Simulation summary

We ran r2SCAN+rVV10 on BaSn2Bi (10-11) in R-3m and found that its surface energy is 0.57 J/m2.

When the (104) surface of ScW3B4 in Amm2 is calculated with r2SCAN, the surface energy is 3.27 J/m2.

We ran r2SCAN on the (331) surface of ZrNi4In in F-43m and found that its surface energy is 2.03 J/m2.

We ran r2SCAN on HfZr2P (211) in P42/n and found that its surface energy is 1.90 J/m2.

When the (02-21) surface of BaLaGaHfO6 in R3 is calculated with r2SCAN, the surface energy is 1.09 J/m2.

When Ni5B3 (102) in I4/mcm (treated as non-magnetic) is calculated with r2SCAN, the surface energy is 2.18 J/m2.

We ran r2SCAN on Fe3Pt (221) in Pm-3n and found that its surface energy is 2.34 J/m2.

We ran r2SCAN on Ba3Lu4O9 (10-17) in R3 and found that its surface energy is 1.11 J/m2.